{"compound": "TlPbBr3", "space_group": "Pm-3m", "method": "r2SCAN meta-GGA", "hole effective mass mh* harmonically averaged over directions [m₀]": 0.161, "relative energy E_rel (reference: Pnma structure) [meV per atom]": 117.4}